{"compound": "cadmium-doped cubic BN (space group F-43m), 1.56% B-site substitution, 1.3×10²¹ cm⁻³", "system": "neutral dopants arranged periodically, fixed undoped r2SCAN cell, without spin-orbit interaction", "method": "LAK on r²SCAN geometries", "remark": "not checked against measurements", "change in CBM energy due to doping, with the host atom cores as reference [eV]": 0.068, "band-unfolding weight of the CBM state [%]": 96, "Cd character at the bottom of the conduction band [%]": 2.9, "E_c(minority spin) − E_c(majority spin) [eV]": 0.003}
{"compound": "diamond (Fd-3m) with 3.12% of the C atoms replaced by Al (5.5×10²¹ cm⁻³)", "system": "neutral dopants arranged periodically, fixed undoped r2SCAN cell, without spin-orbit interaction", "method": "HSE06 on r²SCAN geometries", "remark": "not checked against measurements; its carriers are neither clearly free nor bound", "change in CBM energy due to doping, with the host atom cores as reference [eV]": 0.180, "band-unfolding weight of the CBM state [%]": 90, "Al character at the bottom of the conduction band [%]": 5.8}